formula, symmetry, case, observed, theory, calculated band gap [eV]
rhombohedral barium hafnium sulfide (BaHfS3), #167, -, -, DFT-HSE06, 2.00
MnFe, P-6m2, -, -, PBEsol+DMFT, 0.00
orthorhombic As1 Au1 K1 Rb1, #40, -, -, HSEsol+SOC, 1.42
monoclinic H4 S2 Se1 Te1 Y4, #12, -, -, DFT-HSE06, 2.72
cubic In1 Pd3, #221, under biaxial strain of -0.75% in the (111) plane, -, r2SCAN+SOC, 0.00
zinc-blende indium(III) phosphide, -, under biaxial strain of +1% in the (110) plane, "unstrained InP (cubic (-43m), F-43m): band gap 1.35 eV", DFT (LDA), 0.36
trigonal Ag2 Cs1 Na1 Se2, #164, -, -, DFT-HSE06, 1.08
orthorhombic C4 Nb1 Ti3, #47, -, -, DFT-HSE06, 0.00
orthorhombic Al1 N7 Sc6, #71, under biaxial strain of -1.6% in the (001) plane, -, DFT-HSE06, 1.05
rhombohedral Hg2 Pb3 S1 Se4, #160, -, -, HISS, 1.09
Zr4C3N, P4/mmm, -, -, rSCAN, 0.00
tetragonal Au1 Mg1 Sc2, #123, -, -, DFT-HSE06, 0.00
tetragonal Cl2 K1, #139, -, -, DFT-r2SCAN, 2.92
rhombohedral N1 P1 Ti2, #160, -, -, DFT-HSE06, 0.00
AgAl4, R-3m, -, -, DFT-HSE06, 0.00
tetragonal Al1 Ga2 In1 Sb4, #111, -, -, DFT-HSE06, 0.77
hexagonal Ge1 Rh1 Ti1, #189, -, -, DFT-r2SCAN, 0.00
triclinic I6 Pd1 Se2, #2, pressure: 4 GPa, -, rev-vdW-DF2, 0.28
TlHF2, R-3m, -, -, DFT (LDA), 3.49
orthorhombic Mg5 S3 Se1 Te1, #44, [100]–[010] shear strain: +2.25%, -, DFT-HSE06, 2.53
tetragonal Al1 Cs1 Te2, #140, -, -, DFT-HSE06, 2.73
hcp Pb, P63/mmc, -, "Pb (Fm-3m): band gap 0 eV (a metal, no gap)", DFT-HSE06, 0.00
Co2AlGe2, P-3m1, +2% biaxial strain in the (0001) plane, -, HSEsol+SOC, 0.00
trigonal Ca3 Fe1 Nb2 O9, #164, -, -, MS0, 0.00